formula, case, functional, remark, ground-state Bader charge of Zn [e], atoms-in-molecules (AIM) charge on Zn with the core vacancy present and its charge counted [e]
unfunctionalized (10-10) face of ZnO in the wurtzite structure, "surface Zn atom (bonded to 2 O, and to N of the adsorbate; 0.2 Å above the adsorbate-free surface's top heavy atom) beside the adsorbed product of the step Hf(NMe2)4 → Hf(NMe2)3* + NMe2*, 0.75 nm⁻² coverage", r2SCAN on r2SCAN+rVV10 geometries, the product may have lower forms, 1.21, 1.78
"InGaZnO4 (amorphous, 6.9 surface OH per nm²)", "surface Zn atom (bonded to 4 O; 1.1 Å below the adsorbate-free surface's top heavy atom) beside intact adsorbed MoF6, 0.86 nm⁻² coverage", r2SCAN on r2SCAN+rVV10 geometries, "one small patch, and a learned potential made the glass; the surface is metastable, as it has a lower form; at best metastable, as a reacted form is lower; a bond of the surface opens", 1.33, 1.93